First-principles data

optB88-vdW predicts that iodine on the selenium site (site 3 of 3) in W₂SSe₃ (P-6m2) (1 in 18) (remark: doubtful: the moment doesn't fit the electron count, so bands are partly filled on this k-mesh) has a cell spin magnetic moment of 0.536 μB and a maximum spin magnetic moment on a single atom of 0.107 μB.
PBE+D3 predicts that a neutral vacant fluorine site in perovskite potassium magnesium trifluoride (Pm-3m) (40-atom cell) (remark: doubtful: a missing or small moment may come from starting with too little spin, or none) has a cell spin magnetic moment of 0.000 μB and a maximum spin magnetic moment on a single atom of 0.000 μB.
DFT (PBEsol) gives a neutral vacant nitrogen site (site 8 of 8) in GeSi₅N₈ (Pm) (28-atom cell) (remark: doubtful) a cell spin magnetic moment of 0.458 μB and a maximum spin magnetic moment on a single atom of 0.039 μB.
RPBE predicts that silicon on the scandium site in a sheet of ScTeCl (under +1% of biaxial strain in its plane, 25% Si) (remark: doubtful: the moment doesn't fit the electron count, so bands are partly filled on this k-mesh) has a cell spin magnetic moment of 0.875 μB and a maximum spin magnetic moment on a single atom of 0.200 μB.
vdW-DF-C09 predicts that silicon on the phosphorus site (next to 1 Ga and 3 In) in InGaAlP₃ (P3m1) (1 in 12) (remark: doubtful: the moment doesn't fit the electron count, so bands are partly filled on this k-mesh) has a cell spin magnetic moment of 0.555 μB and a maximum spin magnetic moment on a single atom of 0.196 μB.
DFT (PBEsol) gives a neutral vacant hafnium site in magnesium hafnate (R3c) (40-atom cell) a cell spin magnetic moment of 4 μB and a maximum spin magnetic moment on a single atom of 0.547 μB.
DFT-LDA predicts that a neutral vacant silicon site (site 6 of 9) in SnSi₉ (Cm) (30-atom cell) (remark: doubtful) has a cell spin magnetic moment of 0.220 μB and a maximum spin magnetic moment on a single atom of 0.018 μB.
HSE06 hybrid DFT gives neutral antisite sulfur on the cobalt sublattice in shandite Co₃Sn₂S₂ (28-atom cell) a cell spin magnetic moment of 9.099 μB and a maximum spin magnetic moment on a single atom of 1.385 μB.
DFT (PBE) predicts that carbon on the nitrogen site (site 4 of 6) in GaAlN₂ (Cm) (1 in 18) has a cell spin magnetic moment of 0.987 μB and a maximum spin magnetic moment on a single atom of 0.227 μB.
HSEsol gives titanium on the bismuth site in elpasolite cesium silver bismuth chloride (1 in 4) a cell spin magnetic moment of 1 μB and a maximum spin magnetic moment on a single atom of 0.900 μB.
LAK predicts that neutral lithium at an interstitial site in rock-salt calcium selenide (Fm-3m) (32-atom cell) (remark: doubtful) has a cell spin magnetic moment of 0.328 μB and a maximum spin magnetic moment on a single atom of 0.012 μB.
DFT (PBE) predicts that a neutral vacant titanium site in full-Heusler TiFe₂Sn (32-atom cell) (remark: doubtful: the moment doesn't fit the electron count, so bands are partly filled on this k-mesh) has a cell spin magnetic moment of 3.778 μB and a maximum spin magnetic moment on a single atom of 0.584 μB.
DFT-LDA predicts that bismuth on the tin site in zinc-blende tin carbide (F-43m) (1 in 16) (remark: doubtful: the moment doesn't fit the electron count, so bands are partly filled on this k-mesh) has a cell spin magnetic moment of 0.681 μB and a maximum spin magnetic moment on a single atom of 0.060 μB.
r2SCAN meta-GGA gives Lu substituting for Zr (4-fold site) in Zr3GeO8 (I-42m) (1 in 6) a cell spin magnetic moment of 1 μB and a maximum spin magnetic moment on a single atom of 0.104 μB.
PBEsol0 predicts that germanium on the gallium site (site 2 of 8) in Ga₈Te₂Se₃S₃ (P3m1) (1 in 24) (remark: doubtful) has a cell spin magnetic moment of 1 μB.
RPBE gives Ba substituting for K in KNiPS4 (P42/mnm) (1 in 4) a cell spin magnetic moment of 1 μB and a maximum spin magnetic moment on a single atom of 0.282 μB.
DFT (PBE) gives Mg substituting for In in YInAlGaO6 (R3) (1 in 4) a cell spin magnetic moment of 0.960 μB and a maximum spin magnetic moment on a single atom of 0.071 μB.
PBEsol+D3(BJ) gives neutral interstitial arsenic in Ga₄Al₂As₅Sb (P3m1) (36-atom cell) (remark: doubtful) a cell spin magnetic moment of 0.124 μB and a maximum spin magnetic moment on a single atom of 0.024 μB.
DFT-LDA gives a neutral vacant antimony site in indium(III) antimonide (P3m1) (36-atom cell) (remark: doubtful) a cell spin magnetic moment of 0.002 μB and a maximum spin magnetic moment on a single atom of 0.000 μB.
r2SCAN meta-GGA gives a neutral vacant oxygen site (2-fold site) in magnesium metavanadate (Amm2) (36-atom cell) a cell spin magnetic moment of 2 μB and a maximum spin magnetic moment on a single atom of 0.668 μB.
PBE+D3(BJ) gives a neutral vacant cesium site (site 2 of 3) in Cs₃SbAsI₉ (P3m1) (28-atom cell) (remark: doubtful) a cell spin magnetic moment of 0.000 μB and a maximum spin magnetic moment on a single atom of 0.000 μB.
PBE+D3 gives tellurium on the phosphorus site (site 4 of 6) in Al₄P₃As (R3m) (16.7% Te) (remark: doubtful) a cell spin magnetic moment of 0.000 μB and a maximum spin magnetic moment on a single atom of 0.000 μB.
DFT (PBE) predicts that a neutral P vacancy in zinc-blende GaP (F-43m) (32-atom cell) (remark: doubtful) has a cell spin magnetic moment of 0.330 μB and a maximum spin magnetic moment on a single atom of 0.025 μB.
r²SCAN+rVV10 predicts that a neutral vacant phosphorus site in Na₃Sc₃Ag₆As₄P₂ (P321) (36-atom cell) (remark: doubtful: the moment doesn't fit the electron count, so bands are partly filled on this k-mesh) has a cell spin magnetic moment of 0.778 μB and a maximum spin magnetic moment on a single atom of 0.129 μB.
SCAN predicts that a neutral vacant phosphorus site in niobium oxide phosphate (P4/nmm) (28-atom cell) has a cell spin magnetic moment of 5 μB and a maximum spin magnetic moment on a single atom of 0.745 μB.
DFT (PBEsol) predicts that a neutral vacant rubidium site in rubidium hexachloroplumbate (Fm-3m) (36-atom cell) (remark: doubtful) has a cell spin magnetic moment of 0.990 μB.
DFT (PBEsol) predicts that a neutral vacant aluminum site in Ga₃AlO₆ (Cm) (40-atom cell) has a cell spin magnetic moment of 3 μB and a maximum spin magnetic moment on a single atom of 0.464 μB.
r2SCAN meta-GGA predicts that neutral hydrogen at an interstitial site in AuCrS₂ (R-3m) (32-atom cell) (remark: doubtful) has a cell spin magnetic moment of 0.006 μB and a maximum spin magnetic moment on a single atom of 2.963 μB.
rVV10 predicts that sulfur on the chlorine site in rubidium chloride (R-3m) (under +1% of biaxial strain in the (111) plane, 1 in 16) has a cell spin magnetic moment of 0.998 μB and a maximum spin magnetic moment on a single atom of 0.488 μB.
WC gives a neutral Hf vacancy in Ba2HfZrO6 (P4/mmm) (40-atom cell) (remark: doubtful: the moment doesn't fit the electron count, so bands are partly filled on this k-mesh) a cell spin magnetic moment of 3.773 μB and a maximum spin magnetic moment on a single atom of 0.454 μB.
DFT-LDA predicts that gold on the mercury site (site 4 of 4) in Hg₄ZnSe₅ (R3m) (8.33% Au) (remark: doubtful) has a cell spin magnetic moment of 0.018 μB and a maximum spin magnetic moment on a single atom of 0.003 μB.
r2SCAN meta-GGA gives carbon on the nitrogen site in wurtzite indium(III) nitride (5.56% C) (remark: doubtful: the moment doesn't fit the electron count, so bands are partly filled on this k-mesh) a cell spin magnetic moment of 0.868 μB and a maximum spin magnetic moment on a single atom of 0.179 μB.